Calculated properties

DFT (r2SCAN) gives K2VTe3O12 [R-3m, rhombohedral] a mean combined spin moment of each V atom and the polarization it induces of 1 μB.
DFT (r2SCAN) gives Zr6VBi2 [P-62m, hexagonal] (remark: With all its spins parallel, the crystal lies 16 meV per spin above this order in r2SCAN, which is far less than in the model. So its spins don't follow the model, and none of these values can be relied on) a mean combined spin moment of each V atom and the polarization it induces of 1.35 μB.